{"formula": "KLiPt", "sg": "P4/nmm", "xc": "r2SCAN", "formation enthalpy [eV atom⁻¹]": -0.21}
{"formula": "cubic CsK2Sb", "xc": "r2SCAN", "net magnetic moment μ [μB/atom]": 0.00}
{"formula": "As2Co2K", "sg": "I4/mmm", "case": "double counting: fixed, kelvin: 600", "xc": "PBEsol+DMFT at 600 K with a fixed double counting", "magnetic-ion contribution to the states at the poorer edge of the DMFT gap (0 if there is no gap or a wide band sets it) [%]": 0.0}
{"formula": "CrMnO4V", "sg": "Imma", "xc": "r²SCAN+U", "volume [Å3/atom]": 10.9}
{"formula": "Hf3MoRe5", "sg": "P-3m1", "xc": "r2SCAN", "formation enthalpy [eV atom⁻¹]": -0.37}
{"formula": "Lu2Ni2In", "sg": "Cmmm", "xc": "r2SCAN", "net magnetic moment μ [μB/atom]": 0.00}
{"formula": "CoH6K2Li", "sg": "Fm-3m", "xc": "r2SCAN", "net magnetic moment μ [μB/atom]": 0.00}
{"formula": "F6Ni2Rb", "sg": "P-31m", "xc": "r²SCAN+rVV10", "mass per unit volume [g/cm³]": 3.81}
{"formula": "O4Ru2Zn", "sg": "Fd-3m", "case": "u: 5.0, double counting: following, kelvin: 600", "xc": "PBEsol+DMFT at 600 K with U = 5 eV, paramagnetic", "DMFT gap in the paramagnetic phase [eV]": 0.0, "ratio of the DMFT effective mass to the band mass": 2.3, "DMFT Sommerfeld coefficient per mole of formula units [mJ/(mol K²)]": 88.0, "maximum single-axis long-lived local moment of the paramagnetic phase from DMFT [μB]": 0.7, "largest equal-time local moment ⟨m_z²⟩^(1/2) from dynamical mean-field theory (DMFT) [μB]": 1.39}
{"formula": "NiPd2S6", "sg": "P2_1/c", "xc": "r²SCAN+rVV10", "mass per unit volume [g/cm³]": 4.66, "formation energy ΔEcp relative to the most competing phases [meV per atom]": 51, "cohesive energy of the solid [eV atom⁻¹]": 3.92}
{"formula": "As3Li4O20V5", "sg": "Pm", "xc": "r²SCAN+U", "remark": "the magnetic order is undecided", "largest local moment [μB]": 0.71, "saturation magnetic polarisation Js [T]": 0.12, "E(lowest non-FM order) − E(FM) [meV per magnetic atom]": 0.0}
{"formula": "RhSn2Zr6", "sg": "P-62m", "xc": "r2SCAN", "volume [Å3/atom]": 21.9}
{"formula": "CoF3H", "sg": "C2/c", "xc": "r2SCAN", "volume [Å3/atom]": 11.0}
{"formula": "Li3MnRhO5", "sg": "C2/m", "xc": "r2SCAN", "net magnetic moment μ [μB/atom]": 0.00}
{"formula": "F6MgZr", "sg": "Imma", "xc": "r2SCAN", "calculated E_gap [eV]": 5.57}
{"formula": "Li3MnPS", "sg": "P4/nmm", "case": "element: Mn", "xc": "PBEsol+U+V (U and V by linear response)", "highest PBEsol+U+V on-site magnetic moment [μB]": 4.16}
{"formula": "F7Li2Rh", "sg": "C2/c", "xc": "r2SCAN", "net magnetic moment μ [μB/atom]": 0.00}
{"formula": "MnNaO4Rb2", "sg": "P2_1/m", "xc": "PBE", "mass per unit volume [g/cm³]": 3.56, "formation energy ΔEcp relative to the most competing phases [meV per atom]": -62, "cohesive energy of the solid [eV atom⁻¹]": 4.11}
{"formula": "Ca4VO5", "sg": "R-3m", "xc": "r²SCAN+U", "formation enthalpy [eV atom⁻¹]": -3.05}
{"formula": "Ni4P2U", "sg": "P4_2/mnm", "xc": "r2SCAN", "largest local moment [μB]": 1.80, "saturation magnetic polarisation Js [T]": 0.00, "abs((N_↑ − N_↓)/(N_↑ + N_↓)) at EF [%]": 0.0, "E(lowest non-FM order) − E(FM) [meV per magnetic atom]": -30}
{"formula": "rhombohedral perovskite AlBiO3", "xc": "DD-RSH-CAM with spin-orbit coupling", "calculated difference between the lowest direct and fundamental band gaps (E_dir − Eg) in DD-RSH-CAM [eV]": 0.00}
{"formula": "HgPtSe2", "sg": "C2/m", "xc": "r²SCAN+rVV10", "mass per unit volume [g/cm³]": 9.69, "cohesive energy of the solid [eV atom⁻¹]": 3.36}
{"formula": "ScNi3Be2", "sg": "P6/mmm", "xc": "r2SCAN", "G [GPa]": 97, "elastic modulus [GPa]": 241}
{"formula": "Br3CoRb", "sg": "P6_3/mmc", "xc": "r²SCAN+rVV10", "volume [Å3/atom]": 28.1}
{"formula": "B3H3Ti2V", "sg": "P-3m1", "xc": "PBE", "volume [Å3/atom]": 7.6}
{"formula": "AsCr2O7", "sg": "P1", "case": "element: Li", "xc": "r²SCAN+U", "mean binding energy of lithium atoms occupying interstitial voids [eV atom⁻¹]": 4.14, "average Li insertion potential vs. Li metal [V]": 4.14, "volume expansion upon Li insertion [%]": -2.6, "number of Li atoms inserted per formula unit": 1, "E_hull of the Li-filled phase (that phase excluded from the hull) [meV per atom]": 46}
{"formula": "Li7Mn3P5", "sg": "C2", "xc": "r2SCAN", "volume [Å3/atom]": 16.4}
{"formula": "CsTl3F4", "sg": "R3m", "xc": "HSE06", "calculated E_gap [eV]": 3.68}
{"formula": "monoclinic wolframite-type CuO4W", "experimental value": "CuO4W (P-1): density 7.5 g/cm³ (298 K)", "xc": "PBEsol", "mass per unit volume [g/cm³]": 8.00}
{"formula": "GeOsTa", "sg": "Pnma", "xc": "PBE", "formation enthalpy [eV atom⁻¹]": -0.19}
{"formula": "Be2ReRuSi2", "sg": "P4mm", "xc": "PBE", "calculated E_gap [eV]": 0.00}
{"formula": "EuRu2Si2", "sg": "I4/mmm", "xc": "PBE", "volume [Å3/atom]": 17.5}